DFT results

Within r²SCAN, Ca$_3$BN$_2$Br$_3$ in R32, #155 (ε$_{biax}$ = +3% in the (0001) plane) is found to have an electron effective mass m* of 0.40 mₑ.
Within r²SCAN, Mn$_2$CoSrO$_6$ in C2/m, #12 is found to have a theoretical E$_{CBM}$ − E$_{VBM}$ over the mesh k-points only (may exceed the true E$_g$, taken as 0 if below 0.1 eV) of 0.00 eV.
Within r2SCAN+D3(BJ), W2SSeTe2 in P3m1 (+3% biaxial strain in the (0001) plane, other dimensions held) (remark: without LO-TO splitting) is found to have a highest phonon wavenumber at q = 0 (without LO–TO splitting) of 379 1/cm.
Within PBE, InAg$_2$Au in P3m1, #156 (ε$_{biax}$ = +1.2% in the (11$\bar{2}$0) plane) is found to have a V/N of 19 Å³/atom.
TiGeO$_4$ in Pmmm, #47 was studied in PBE, where its hole eff. mass (directional harmonic avg.) equals 1.795 mₑ.
Zn$_2$Cl$_3$Br in P3m1, #156 was studied in PBE+D3(BJ), where its elastic constant C$_{13}$ equals 7.77 GPa, its elastic constant C$_{33}$ equals 23.14 GPa and its elastic constant C$_{44}$ equals 4.99 GPa.
Within PBE+U, Ba3Ir2CrO9 in P63/mmc is found to have a V/N of 14 Å³/atom.
Al$_2$PAs in Ima2, #46 was studied in revPBE, where its electron effective mass m* equals 0.31 mₑ.
Within AM05, PbZrBa$_2$O$_6$ in P4/mmm, #123 is found to have a theoretical band gap E$_g$ of 1.4 eV.
TaScPb$_2$O$_6$ in P4/mmm, #123 (at 8 GPa) was studied in PET-OMAD-S (machine-learned potential), where its V/N equals 13 Å³/atom.
A 2D sheet of Mo$_3$S$_5$Te (biaxially strained in plane by +0.5%) was studied in PBE (remark: doubtful), where its valence band maximum below the vacuum level equals 5.2 eV.
Within r2SCAN+rVV10, MoW$_3$S$_2$Se$_6$ in P3m1, #156 is found to have a hole eff. mass (directional harmonic avg.) of 0.936 mₑ.
When unstrained TiN (rock-salt (B1), Fm-3m) is measured, the band gap is 0 eV (a metal, no gap). TiN in Fm-3m (on the lattice of ScN) was studied in r²SCAN, where its theoretical band gap E$_g$ equals 0.0 eV.
cubic PbZrO3 in Pm-3m was studied in r²SCAN (remark: doubtful: it includes the strain energy of another functional's geometry), where its formation energy from the elements equals -2.7 eV/atom.
Within WC, a 2D sheet of NiO$_2$ (biaxially strained in plane by +3%) is found to have a strain energy per atom of 22.48 meV/atom and an average in-plane stress (tensile positive) of 5.000 N/m.
Within PBE, SnGe3Si2N8 in Pm (-1.5% uniaxial strain along [100]) is found to have a hole eff. mass (directional harmonic avg.) of 2.016 mₑ, a strain energy per atom of 1.751 meV/atom and a uniaxial normal stress (compression negative) of -2.635 GPa.
Mn2Co3Pt3 in P-4m2 was studied in RPBE (remark: doubtful: it includes the strain energy of another functional's geometry), where its formation energy from the elements equals -0.2 eV/atom.
ZrAl$_2$MgO$_6$ in I$\bar{4}$2m, #121 (at 5 GPa) was studied in PBEsol, where its cell parameter a equals 5.065 Å, its lattice parameter c equals 7.163 Å, its D$_{calc}$ equals 4.799 g/cm3, its avg. NN distance r$_{NN}$ equals 1.902 Å and its average distance from the Mg site to its 20 nearest neighbors equals 2.775 Å.
Within revTPSS, Al$_3$Ru$_2$Ta$_3$ in Pmm2, #25 is found to have a V/N of 15 Å³/atom.
Within PBE, Ir2Cu in I4/mmm (remark: without LO-TO splitting) is found to have a highest phonon wavenumber at q = 0 (without LO–TO splitting) of 218 1/cm.
Within r2SCAN+rVV10, CuPb3O4 in Fmm2 (remark: doubtful) is found to have an electron effective mass m* of 1.29 mₑ.
Within optB86b-vdW, SnGeSi$_2$O$_8$ in Cmm2, #35 (ε$_{biax}$ = -2% in the (001) plane) is found to have a hole eff. mass (directional harmonic avg.) of 1.335 mₑ.
Ge$_2$Ga$_2$Te$_5$ in P$\bar{3}$m1, #164 (ε$_{biax}$ = -2.4% in the (0001) plane) was studied in LDA, where its V/N equals 25 Å³/atom.
A sheet of Sn2SSe was studied in PET-OMAD-S (machine-learned potential) (remark: without LO-TO splitting), where its highest phonon wavenumber at q = 0 (without LO–TO splitting) equals 265 1/cm.